BaSrCdMoO$_6$ [R$\bar{3}$, rhombohedral], (0001) face, against: GaAs by band alignment (HSE06, as a correction to r2SCAN+rVV10) (remark: about 1.2 eV less on a face of like energy) → barrier for electrons from GaAs by HSE06 at the most stable face 1.96 eV
LuCuO$_2$ [R$\bar{3}$m, rhombohedral], (01$\bar{1}$2) face, against: GaAs by band alignment (HSE06, as a correction to r2SCAN+rVV10) → barrier for electrons from GaAs by HSE06 at the most stable face 2.20 eV, barrier for holes from GaAs by HSE06 at the most stable face 0.21 eV, limiting barrier from GaAs by HSE06 0.21 eV
(01-12) trigonal Rb2PrTe2Br surface [#164], against: GaAs by band alignment (HSE06, as a correction to r2SCAN+rVV10) (remark: 4f levels left out) → barrier for electrons from GaAs by HSE06 at the most stable face 1.25 eV, barrier for holes from GaAs by HSE06 at the most stable face -0.52 eV, limiting barrier from GaAs by HSE06 -0.52 eV